Computed values

Within HSE06 hybrid DFT, the strontium–tantalum complex (Sr_Hf–Ta_Hf) in polar orthorhombic hafnium dioxide (space group Pca2₁, No. 29) (charge -2, spin 1/2, about C1 symmetry, nucleus: Ta with 7 O at 1.90 to 2.30 Å, part of the defect and with the most spin) (remark: transition-metal guests' couplings missed their lab check; the electron may be partly the host's own; the orbital term is left out, and may be large; the isotropic part lacks core polarization; in a test radical the isotropic part was over 25% off the all-electron value) is found to have an axial ¹⁸¹Ta hyperfine coupling b (A∥ = a + 2b) of -74.4 MHz.